Calculated properties

We ran r2SCAN+rVV10 on NbVCSe₂ (P3m1) and found that its 400–700 nm absorption cross section per volume of a sphere in water in the small-particle limit is 12 μm²/μm³ and its 700–1350 nm absorption cross section per volume of a sphere in water in the small-particle limit is 5.0 μm²/μm³.
We ran r2SCAN+rVV10 on Na₂In₂GeS₆ (Cc) and found that its mean Bader charge on sodium atoms is 0.87 e, its mean Bader charge on indium atoms is 1.36 e, its mean Bader charge on germanium atoms is 1.43 e and its mean Bader charge on sulfur atoms is -0.98 e.
When Ba₂HTeF (I-4m2) is calculated with r2SCAN+rVV10 shifted to the HSE06 gap, the refractive index in the long-wavelength limit is 2.17, the high-frequency relative permittivity is 4.69, the refractive index at 589 nm is 2.29, the long-wavelength Δn is 0.040, the double refraction for 589 nm light is 0.047 and the photon energy hν at the 1 per micron onset of direct absorption is 3.03 eV.
We ran DFT (r2SCAN) on BaMnPdAs₂ (I-4m2) and found that its product of resistivity and electron mean free path along the least favourable axis is 152 ×10⁻¹⁶ Ω m².